compound	symmetry	case	functional	remark	N(E) within ~0.2 eV of EF [states/eV per atom]	DOS spin polarization near EF [%]	largest local magnetic moment (spin contribution) [μB]
Cr2Sc2CSi2	C2/m	(100) surface plane, 4.2 Å thin film	r2SCAN meta-GGA	doubtful: the cell isn't fully relaxed	0.584	42.46	2.953